Simulation summary

| crystal | symmetry | case | method | remark | result | lab value |
|---|---|---|---|---|---|---|
| tetragonal Ag6Cu | #139 | - | r2SCAN | - | a 2.892 angstrom; c 27.54 angstrom | - |
| MgIn2Se4 | I-4 | - | r2SCAN | - | a 5.889 angstrom; c 11.66 angstrom | - |
| Y3Al2 | P4/mbm | - | r2SCAN | - | a 7.941 angstrom; c 4.258 angstrom | - |
| rock salt lead sulphide | - | Rh_Pb defect, 1 of 16 replaced | PBEsol | - | a 5.853 angstrom; mean dopant-site bond length (CN = 6) 2.492 angstrom; relative change in volume per atom -2.567 % | - |
| rhombohedral KRhSe2 | #166 | Ba_K defect, 14.3% Ba-doped | r2SCAN | - | a 3.897 angstrom; c 20.95 angstrom; mean dopant-site bond length (CN = 6) 3.220 angstrom; relative change in volume per atom 0.311 % | - |
| YZn2Al2 | Fmmm | - | PBEsol | - | a 5.716 angstrom; lattice constant b 5.722 angstrom; c 10.90 angstrom; ρ_calc 5.096 g/cm3; mean nearest-neighbour distance 2.579 angstrom; average nearest-neighbor distance around Y (CN = 16) 3.243 angstrom | - |
| Ir3ZnGa2 | P4/mmm | - | r2SCAN | - | a 3.015 angstrom; c 9.036 angstrom; ρ_calc 15.80 g/cm3; mean nearest-neighbour distance 2.590 angstrom; shortest interatomic distance 2.569 angstrom | - |
| triclinic Cd4Hg3S6Se | #1 | Sb_S defect (site 6 of 6), 1 of 12 replaced | r2SCAN | - | a 4.173 angstrom; lattice constant b 9.564 angstrom; c 10.40 angstrom; mean dopant-site bond length (CN = 4) 2.736 angstrom; relative change in volume per atom 2.127 % | - |
| thortveitite-type In2Ge2O7 | C2/m | Mo substituting for In, 1 in 6 | HSE06 | - | a 6.664 angstrom; lattice constant b 8.842 angstrom; c 4.929 angstrom; mean dopant-site bond length (CN = 6) 2.117 angstrom; relative change in volume per atom -0.597 % | - |
| Sc4Ag2CuAl | R-3m | Mg substituting for Ag, 1 in 8 | r2SCAN | - | a 4.785 angstrom; c 23.33 angstrom; mean dopant-site bond length (CN = 14) 3.116 angstrom; relative change in volume per atom 0.713 % | - |
| monoclinic Cd2K2O4Sr | #12 | - | HSE06 | - | a 12.64 angstrom; lattice constant b 3.740 angstrom; c 9.057 angstrom | - |
| monoclinic BaCa2CuSr | #10 | Lu_Ba defect, 1 of 6 replaced | PBEsol | - | a 5.761 angstrom; lattice constant b 5.737 angstrom; c 5.909 angstrom; mean dopant-site bond length (CN = 12) 3.946 angstrom; relative change in volume per atom -2.439 % | - |
| monoclinic NiO4V | #12 | - | r2SCAN | - | a 11.51 angstrom; lattice constant b 3.675 angstrom; c 6.484 angstrom; ρ_calc 4.400 g/cm3; mean nearest-neighbour distance 1.759 angstrom; angle β between the conventional lattice vectors a and c 107.2 ° | - |
| tetragonal B4GaP4Sb | #82 | - | r2SCAN | - | a 7.651 angstrom; c 4.878 angstrom | - |
| monoclinic Ge2Sn3 | #8 | Si_Ge defect (next to 4 Ge and 4 Sn), 25% Si-doped | PBEsol | - | a 10.93 angstrom; lattice constant b 5.242 angstrom; c 8.437 angstrom; mean dopant-site bond length (CN = 8) 2.900 angstrom; relative change in volume per atom -1.254 % | - |
| monoclinic CaV2O6 (calcium metavanadate) | #12 | C_O defect (site 3 of 3), 1 of 18 replaced | r2SCAN | - | a 10.16 angstrom; lattice constant b 3.636 angstrom; c 7.171 angstrom; ⟨d_NN⟩ at the dopant site 1.876 angstrom; relative change in volume per atom 0.919 % | - |
| hexagonal PuSi2 (plutonium disilicide) | #191 | - | PBEsol | not the ground state | a 4.049 angstrom; c 3.755 angstrom | a = 3.884, c = 4.082 Å (β, AlB2 type) |
| tetragonal Co4Mn3Si | #139 | Zn_Mn defect (site 1 of 2), 1 of 12 replaced | PBEsol | - | a 3.961 angstrom; c 11.14 angstrom; mean dopant-site bond length (CN = 8) 2.435 angstrom; relative change in volume per atom -0.102 % | - |
| orthorhombic CsI5Rb4 | #71 | Se_I defect (site 1 of 3), 1 of 15 replaced | HSE06 | - | a 9.187 angstrom; lattice constant b 26.53 angstrom; c 5.302 angstrom; mean dopant-site bond length (CN = 6) 3.669 angstrom; relative change in volume per atom -1.127 % | - |
| monoclinic O3PdTe | #11 | - | r²SCAN+rVV10 | - | a 3.885 angstrom; lattice constant b 6.245 angstrom; c 6.397 angstrom; ρ_calc 6.190 g/cm3; mean nearest-neighbour distance 1.929 angstrom; angle β between the conventional lattice vectors a and c 102.9 ° | - |
| orthorhombic Cd2Se3Zn | #44 | As_Se defect (next to 2 Cd and 2 Zn), 1 of 15 replaced | r2SCAN | - | a 4.206 angstrom; lattice constant b 12.58 angstrom; c 6.029 angstrom; mean dopant-site bond length (CN = 4) 2.508 angstrom; relative change in volume per atom -0.195 % | - |
| hexagonal Mo3O8Zn2 | #186 | W_Zn defect (4-fold site), 1 of 4 replaced | r2SCAN | doubtful: a label or description may not fit the structure that was computed | a 5.739 angstrom; c 10.54 angstrom; mean dopant-site bond length (CN = 4) 2.053 angstrom; relative change in volume per atom 0.404 % | - |
| orthorhombic Fe3MnNi8Pt4 | #25 | Au_Pt defect (site 2 of 4), 12.5% Au-doped | PBEsol | - | a 3.648 angstrom; lattice constant b 3.642 angstrom; c 14.55 angstrom; mean dopant-site bond length (CN = 12) 2.630 angstrom; relative change in volume per atom 0.543 % | - |
| tetragonal Sc8Ta | #139 | - | r2SCAN | - | a 9.684 angstrom; c 4.570 angstrom; ρ_calc 4.189 g/cm3; mean nearest-neighbour distance 3.087 angstrom; shortest interatomic distance 3.043 angstrom | - |
| trigonal Al3CuSi2Zr3 | #157 | - | r2SCAN | - | a 6.739 angstrom; c 3.791 angstrom | - |
| monoclinic MgS3Se3Zn5 | #6 | As_S defect (site 1 of 3), 1 of 6 replaced | r2SCAN | - | a 6.760 angstrom; lattice constant b 3.963 angstrom; c 9.809 angstrom; mean dopant-site bond length (CN = 4) 2.449 angstrom; relative change in volume per atom 1.224 % | - |
| palmierite-type strontium orthovanadate | - | Ga_V defect, 1 of 4 replaced | r2SCAN | - | a 5.564 angstrom; c 20.48 angstrom; mean dopant-site bond length (CN = 4) 1.827 angstrom; relative change in volume per atom 0.144 % | - |
| L12 Fe3Ge | - | In_Ge defect, 1 of 8 replaced | PBEsol | - | a 3.605 angstrom; mean dopant-site bond length (CN = 12) 2.604 angstrom; relative change in volume per atom 1.879 % | - |
| CaAg5F8 | I-4 | Au substituting for Ag (4-fold site), 1 in 10 | PBEsol | - | a 7.034 angstrom; c 8.002 angstrom; mean dopant-site bond length (CN = 4) 2.030 angstrom; relative change in volume per atom 0.715 % | - |
| Li2GeS3 | Imm2 | - | PBEsol | - | a 3.684 angstrom; lattice constant b 11.50 angstrom; c 5.681 angstrom; ρ_calc 2.521 g/cm3; mean nearest-neighbour distance 2.266 angstrom; average nearest-neighbor distance around Ge (CN = 4) 2.256 angstrom | - |
| MgPt2Ga | I4/mmm | Zn substituting for Mg, 1 in 8 | r2SCAN | - | a 4.055 angstrom; c 7.230 angstrom; mean dopant-site bond length (CN = 12) 2.749 angstrom; relative change in volume per atom -0.461 % | - |
| trigonal BrCs3H2 | #164 | - | r2SCAN | - | a 4.745 angstrom; c 11.69 angstrom | - |